{"formula": "m-HfO2(010) sandwiched by Mo(110) electrodes", "case": "Mo atom (bonded to 1 O at 2.23 Å, 9 Mo at 2.65 to 3.32 Å and 1 Al at 2.71 Å; bonded to the added Al; in the electrode's outer plane) at Al on Mo's site (in the electrode's outer plane) in a stack", "xc": "PBEsol ΔSCF on r2SCAN geometries", "remark": "atoms' shifts narrowly missed their lab check; one small model of the interface", "ΔBE (Mo 3d, same atom, with defect minus without) [eV]": -0.15, "Mo 3d chemical shift due to initial-state effects, relative to the same atom in the defect-free system [eV]": -0.16, "final-state (screening) contribution to the Mo 3d binding energy shift relative to the same atom in the defect-free structure [eV]": 0.01}
{"formula": "2H-MoS2", "sg": "P63/mmc", "case": "N on S's site next to Ti on Mo's site, 2H polytype, at the measured lattice, charge -1, atom: Mo with 1 N at 1.98 Å and 5 S at 2.40 to 2.43 Å, 2.0 Å from the defect", "xc": "PBEsol ΔSCF on r2SCAN geometries", "remark": "such values missed their lab check, which had only other elements", "change in molybdenum 3d binding energy from its perfect-crystal value [eV]": -0.48}
{"formula": "amorphous Al2O3 film with Mo(110) top and bottom electrodes and 6.2 × 10¹⁴ cm⁻² of extra oxygen", "case": "Mo atom (bonded to 1 O at 2.06 Å and 9 Mo at 2.59 to 3.24 Å; 4.3 Å from the defect's centre; in the electrode's outer plane) at N on O's site (1.0 Å outside the electrode's outer plane) in a stack", "xc": "PBEsol ΔSCF on r2SCAN geometries", "remark": "atoms' shifts narrowly missed their lab check; one small model of the interface; the stack has a lower, rebuilt form; includes a wider rearrangement of the stack; atoms move off their sites", "ΔBE (Mo 3d, same atom, with defect minus without) [eV]": -0.31, "Mo 3d chemical shift due to initial-state effects, relative to the same atom in the defect-free system [eV]": -0.37, "final-state (screening) contribution to the Mo 3d binding energy shift relative to the same atom in the defect-free structure [eV]": 0.06}